Simulation summary

crystal	symmetry	system	theory	remark	mean electron mass [m_e]
Y2Ga2AlN5	R3m	-	r²SCAN	-	0.20
cubic Be4IrGa	#216	-	r²SCAN	doubtful	0.43
Cd5HgS4Se2	C2	-	r2SCAN+D3(BJ)	-	0.17
MgZnC2N4	R-3m	1 + 1 superlattice	mBJ	-	0.92
orthorhombic RbLiCu2Br4	#23	-	r²SCAN	-	0.56
monoclinic MgBiS2Br	#12	-	r2SCAN+D3(BJ)-ATM	-	0.44
PbNbNO2	I4cm	-	vdW-DF3-opt1	doubtful	0.61
monoclinic Na3Mg2BiO6	#12	-	GGA-PBEsol	-	0.40